Simulation summary

Within ωB97X-D3(BJ), the gas-phase protolysis Ru(Me-amd)2(CO)2 + HN(CH3)2 → Ru(N(CH3)2)(Me-amd)(CO)2 + HMe-amd (HMe-amd: N,N'-dimethylacetamidine, Me-amd: N,N'-dimethylacetamidinate) is found to have a length of the first reactant's ruthenium–nitrogen bond undergoing reaction of 2.09 angstrom, a Mayer bond order in reactant 1 of the Ru–N bond involved in the reaction of 1.02, a net charge on the Ru atom in reactant 1 by Hirshfeld partitioning of 0.42 e, an internuclear distance of the reacting H–N bond in the second reactant of 1.01 angstrom and a Mayer's bond order for the reacting hydrogen-nitrogen bond in the second-listed reactant of 0.98.